[ωB97M-V without VV10//ωB97X-D3(BJ)] gaseous Ru(acac)2, name: bis(acetylacetonato)ruthenium (remark: not checked against measurements): orientationally averaged static electronic polarizability = 27.3 Å^3
[HSE06 on r2SCAN geometries] amorphous InGaZnO4 of low density (5.53 g/cm³), O atom (bonded to 3 In; to 4 In without the defect; 2.52 Å from the defect) at an O vacancy holding two H (charge 0; as two H on metals; the missing O was bonded to 3 In and 1 Ga; nearest metals Ga at 1.9 Å, In at 2.3 Å, In at 2.4 Å, In at 2.8 Å and In at 3.6 Å) (remark: such values missed their lab check; a learned potential made the glass; includes a lasting rearrangement of the glass): oxygen-17 quadrupolar coupling C_Q = -4.37 MHz
[B2GP-PLYP-D3(BJ)//ωB97X-D3(BJ)] gas-phase ion-pair formation e⁻ + InMe3(PH3) → InMe2(PH3)⁺ + CH3⁻ + e⁻ (remark: not checked against measurements): thermochemical reaction threshold ΔE(0 K) = 7.96 eV
[RPBE-D3(0) on r2SCAN+rVV10 geometries] single Ar atom on a pristine freestanding 1H-MoSe2 monolayer (remark: r2SCAN+rVV10 missed its lab check on the few such cases measured; partly strain, at r2SCAN+rVV10's lattice constant): energy of the penetration transition state with respect to the free gas = 11.21 eV, through-plane migration barrier (physisorbed state → TS) = 11.31 eV
[PBEsol ΔSCF on r2SCAN+rVV10 geometries] H_fcc/Ru(0001) at θ_H = 1, surface Ru atom (bonded to 2 H and 9 Ru; level with the adsorbate-free surface's top heavy atom) beside intact adsorbed Zr(NMe2)4, surface coverage 0.99 nm⁻² (remark: its lab check passed, but had no case like this; partly dissociated, with a bond stretched by over 18%; a bond of the surface opens): Ru 3d5/2 core-level binding energy relative to EF (calibrated against one experimental peak) = 279.70 eV, Ru 3d5/2 chemical shift referenced to the substrate's own Ru 3d5/2 line = -0.29 eV
[DFT (r2SCAN)] aluminum (Fm-3m), suspended 2.11 nm diameter [100]-oriented nanowire, 88 atoms per unit cell: broken-bond fraction of the ideal bulk-truncated structure (bulk bonds ≤ 3.38 Å) = 13 %, undercoordinated atom fraction (as cut, before relaxation) = 41 %
[harmonic transition-state theory on r2SCAN+rVV10//rev-vdW-DF2] the reaction Mo(N(CH3)2)4* → Mo(N(CH3)2)3* + N(CH3)2* on Mo(321) (remark: the same calculation in rev-vdW-DF2 missed its lab check on barriers; no saddle, as the path falls straight to the products): 200 °C forward rate constant, log10(k/s⁻¹) = 12.2, 300 °C forward rate constant, log10(k/s⁻¹) = 12.3, 400 °C forward rate constant, log10(k/s⁻¹) = 12.3, log10 kb (s⁻¹ per site, unit coverages) at 300 °C = -9.4, log10 of the reaction probability per gas-surface collision at 300 °C = 0.0
[LAK] Cl on O's site in a stack of orthorhombic Hf0.5Zr0.5O2 between W(001) electrodes, 2.3 Å from the electrode's outer plane at interface 1, at a site bonded to 2 Hf + 1 W, 7.5×10¹³ per cm² (remark: one site in one model; includes a wider rearrangement of the stack; only its sign was checked against measurements): electron barrier shift (positive for an increase in effective work function) = 0.18 eV
[DFT (r2SCAN)] titanium trialuminide (I4/mmm), molybdenum replacing titanium (remark: not checked against measurements): solution energy of Mo relative to bulk Mo and bulk Ti = 0.12 eV
[DFT (r2SCAN)] Ge vacancy near the interface of coherently strained Si0.5Ge0.5 on a Si(001) substrate, Si0.5Ge0.5 side of interface 1, d = 7.8 Å, NN = 2 Ge + 2 Si (remark: one site in one model; a nearby site is lower; a lower state of another sort isn't counted; the same calculation in HSE06 missed its lab check): thermodynamic charge-state transition energy (0/-1) from the valence band top of Si0.5Ge0.5 = 0.13 eV, thermodynamic charge-state transition energy (-1/-2) from the valence band top of Si0.5Ge0.5 = 0.26 eV
[optB86b-vdW] AP-stacked bilayer HfSe2 along the sliding path from AbC AcB to AbC BaC, compressive normal stress of 4 GPa across the layers, letters run bottom to top, capital letters denote anions (remark: not checked against measurements; sensitive to the choice of valence shells): potential energy barrier for sliding one layer over the other = 36.84 meV per unit cell, sliding energy barrier per unit area = 3.060 meV/Å², maximum shear stress along the interlayer sliding path = 712 MPa
[DFT (r2SCAN)] Sc-doped, O-deficient tetragonal Hf0.5Zr0.5O2 (P42/nmc) with Sc on 12.5% of cation sites and compensating vacancies on 3.12% of O sites, epitaxially strained to the (001) plane of the polar phase at -2% biaxial strain, in its own lowest-energy orientation, single Hf14Zr14Sc4O62 SQS (remark: the same calculation in r2SCAN+rVV10 missed its lab check; the tetragonal cell is distorted, and is tetragonal only on average): average clamped static dielectric constant = 30.2, out-of-plane static k value at fixed strain (4-fold axis perpendicular to the film plane) = 21.0, smallest principal component of the clamped static dielectric tensor = 20.9, intermediate principal low-frequency dielectric constant at constant strain, ionic plus electronic = 28.1, largest principal low-frequency dielectric constant, clamped (fixed strain) = 41.5
[RPBE//rev-vdW-DF2] cyclo[CCHCHCHCHCH] ring on Si-terminated WSi2(112) (tetragonal phase) (remark: the same calculation in rev-vdW-DF2 missed its lab check): ΔEf [CH4(g)/H2(g) reference] = 6.82 eV
[HSE06-D3//r2SCAN+rVV10] atomic N adsorbed on fluorinated rutile TiO2(110), with 5.2 terminal F and 5.2 bridging F per nm², coverage 0.87 per nm² (remark: not checked against measurements; depends on the slab's thickness; the surface is metastable, as it has a lower form): electronic adsorption energy ΔE_ads, exothermic negative = -0.38 eV, Ead referenced to 0.5 N2 = 4.53 eV
[hybrid DFT (HSE06)] oxygen vacancy with 2 incorporated hydrogen atoms near the interface of amorphous Al2O3 on amorphous In3GaZn2O8, d_int = 5.2 Å (in a-Al2O3, from interface #1) (remark: one site in one model; a nearby site is lower; a lower state of another sort isn't counted; a lower structure may be missing; the passivant doesn't stay bonded at the defect; not checked against measurements): E_bind (>0 if bound) with respect to 2 separate H_i at 5.8 Å inside a-Al2O3, EF at the a-In3GaZn2O8 valence-band maximum = -1.04 eV, interstitial-H binding energy (positive if bound) relative to 2 separate H_i 5.8 Å into amorphous Al2O3, Fermi energy at the a-In3GaZn2O8 gap center = -1.04 eV
[ωB97M-V/C-PCM//B3LYP-D4] Zr–N bond cleavage in Zr(OH)3-NH2 (a cluster model of an oxidized zirconium nitride surface) by HCl in aqueous solution, 1 M pre-complexed etchant, +3 explicit H2O, new metal-ligand bond forms first (remark: this method missed its lab check; the metal has fewer neighbors than in many solids, so may react far more easily than its film; the metal may hold too few waters; ωB97M-V's barriers on metals are below measured ones): activation free energy at 25 °C (largest rise from the reactants or any earlier minimum) = 69.3 kJ/mol, log10(k_Eyring/s⁻¹) per bond at 25 °C with 1 mol/L pre-associated etchant = 0.7